First-principles data

(110) GeSiW surface (I4mm), 4.6 Å thick film by revPBE (remark: doubtful: it includes the strain energy of another functional's geometry) => surface formation energy 1.79 J m-2
(001) CeFeNiSi surface (Cmcm), 4.0 Å thick film by PBE => surface formation energy 1.53 J m-2
(010) AlAsGa2Sb2 surface (Imm2), 6.4 Å thick film by PBE => surface formation energy 0.53 J m-2
(100) γ-N5P3 surface, 6.5 Å thick film by PET-OMat-S (machine-learned potential) => surface formation energy 3.13 J m-2
PdPt2Co3O6 (C2/m), (010) surface, 12.7 Å film by PBEsol => surface formation energy 1.75 J m-2
HfZrSi2 (Pmn21), (100) surface, 7.5 Å film by PBEsol => surface formation energy 2.06 J m-2
(11-20) AgAl2CuO4 surface (P-6m2), 7.3 Å thick film by vdW-DF-cx => surface formation energy 1.80 J m-2
(11-20) LaO3Y surface (P3m1), 3.8 Å thick film by SevenNet-l3i5 (machine-learned potential) => surface formation energy 0.84 J m-2
(100) Ag2IInN2 surface (I-4m2), 6.4 Å thick film by PET-OMAD-S (machine-learned potential) => surface formation energy 0.61 J m-2
(100) CoFeMn surface (Fmm2), 5.5 Å thick film by PBEsol (remark: doubtful) => surface formation energy 2.73 J m-2
(010) Nb2O5 surface (Pmmn), 19.5 Å thick film by r2SCAN => surface formation energy 0.79 J m-2
(100) ε-Ag3Sn surface (Pmmn), 7.2 Å thick film by PBEsol => surface formation energy 0.80 J m-2
(110) rock-salt PbS surface, 8.5 Å thick film by PBE => surface formation energy 0.23 J m-2
(11-20) AlCu surface (P-6m2), 4.1 Å thick film by r2SCAN => surface formation energy 1.39 J m-2
(010) InSb surface (Pmmn), 15.2 Å thick film by optB86b-vdW (remark: doubtful: it includes the strain energy of another functional's geometry) => surface formation energy 0.46 J m-2
ZrO2 (P42/nmc), (100) surface, 7.2 Å film by LDA (remark: doubtful: it includes the strain energy of another functional's geometry) => surface formation energy 1.63 J m-2; vs experimental value: ZrO2 (tetragonal, P42/nmc): mean surface energy = 0.9 J/m² (powder, nanostructure, surface enthalpy, nanocrystalline, area from XRD crystallite size, oxide melt solution calorimetry)
(11-20) wurtzite GaP surface (P6_3mc), 9.6 Å thick film by PET-OMat-S+D3(BJ) (machine-learned potential) => surface formation energy 0.94 J m-2; vs experimental value: GaP (zinc-blende, F-43m): surface energy = 1.9 J/m² ((110) face)
(10-10) GeSn surface (P6_3/mmc), 13.3 Å thick film by PBEsol => surface formation energy 0.39 J m-2
(100) Si2TiZr surface (P2_1/m), 15.4 Å thick film by PBEsol => surface formation energy 2.03 J m-2
clinocervantite (O2Sb), (001) slab, 9.1 Å thick film by PBEsol+D3(BJ) => surface formation energy 1.88 J m-2
In2PSb (R3m), (11-20) surface, 6.6 Å film by PBEsol => surface formation energy 0.51 J m-2
(11-20) CdMgO4Zn2 surface (P3m1), 8.4 Å thick film by PBE => surface formation energy 0.80 J m-2
(110) zircon-type AsO4Y surface, 5.0 Å thick film by PBEsol => surface formation energy 0.85 J m-2
(001) BiSb surface (P2/c), 12.8 Å thick film by PBEsol => surface formation energy 0.30 J m-2
Co2NiSi6 (I4/mmm), (100) surface, 5.7 Å film by LDA (remark: doubtful: it includes the strain energy of another functional's geometry) => surface formation energy 2.02 J m-2
(10-10) N3Sc2Y surface (P-3m1), 11.4 Å thick film by PET-OMat-S (machine-learned potential) => surface formation energy 2.64 J m-2
(010) Al3As3Bi2Ga3Sb surface (Cm), 12.8 Å thick film by PBE => surface formation energy 0.38 J m-2
(100) AgIn surface (C2/m), 9.8 Å thick film by PBE => surface formation energy 0.45 J m-2
(100) GeMg6SiSn surface (Imm2), 4.6 Å thick film by PBE => surface formation energy 0.61 J m-2
(101) CdLa2Pd2 surface (P4/mbm), 7.0 Å thick film by r²SCAN+rVV10 (remark: doubtful: it includes the strain energy of another functional's geometry) => surface formation energy 1.31 J m-2
(11-20) HfMoN2 surface (P-6m2), 7.4 Å thick film by SevenNet-l3i5 (machine-learned potential) => surface formation energy 1.64 J m-2
(001) Br2Na4O surface (I4/mmm), 21.8 Å thick film by PBE (remark: doubtful: it includes the strain energy of another functional's geometry) => surface formation energy 0.11 J m-2